According to r²SCAN+SOC, tetragonal Pt5Zn (P4/mmm) has a density of states within about 0.2 eV of the Fermi energy of 1.095 states/eV per atom.
At the HSE06 level, a (11-20)-oriented rhombohedral Y4SeS2 surface (R-3m) (7.7 Å film) (remark: doubtful: it includes the strain energy of another functional's geometry) shows a surface energy γ of 1.06 J/m^2.
According to SevenNet-0 (machine-learned potential), P substituting for S (site 1 of 3) in La3MnGaS7 (P63) (1 in 14) (remark: not the ground state) has a substitution energy of 2.11 eV.
According to MACE-MPA-0 (machine-learned potential), neutral magnesium on the yttrium site (Mg(Y)) in trigonal Mg3Y3Pt2Cu (P31m) (27-atom cell, from the pure elements) has a formation enthalpy of 0.90 eV.
At the vdW-DF-C09 level, a tellurium-on-bromine substitution (Te(Br)) (site 1 of 2) in rhombohedral Na2CaGeBr6 (R3) (1 in 18) shows a total spin moment per cell of 1 μB and a max. atomic spin moment ms of 0.792 μB.
According to PET-OMat-S (machine-learned potential), Si substituting for Cu in CuInTe2 (I-42d) (1 in 8) has a substitution energy of 2.07 eV.
According to r2SCAN, Ga substituting for Sn in TiRhCoSn (F-43m) (1 in 8) (remark: not the ground state) has a lattice parameter a of 6.188 angstrom, a mean dopant-site bond length (CN = 8) of 2.617 angstrom and a volumetric strain based on volume per atom of -1.335 %.
According to HISS, Al substituting for Ga (next to 2 Co and 3 Ga) in LaCoGa6 (P4/mmm) (1 in 24) has a density of states within about 0.4 eV of the Fermi energy of 0.246 states/eV per atom.